Simulation summary

compound; space group; functional; remark; magnetic moment [μB/atom]
Tb2Pd2Pb intermetallic; P4/mbm, no. 127; r2SCAN meta-GGA; 4f moments left out; 0.00
RbBF4; F-43m, no. 216; r2SCAN meta-GGA; -; 0.00